With PBEsol, we obtain for Bi$_{4}$PtPd$_{3}$Sc$_{4}$ (No. 215) (in the Gd$_{4}$Pd$_{3}$PtBi$_{4}$ lattice) a lowest zone-centre optic mode frequency (negative when imaginary) of 61.33 cm^-1.